cleavage of the Si–Si bond in the Si cluster model Si(SiH3)(OH)2-SiH3 by aqueous F⁻, with 4 extra explicit water molecules and 1 M etchant, via an associative route; PBE0-D3(BJ)/SMD//B3LYP-D4 (remark: this method missed its lab check; the change with temperature is unreliable); log10(k_Eyring/s⁻¹) per bond at 80 °C with 1 mol/L etchant: 4.7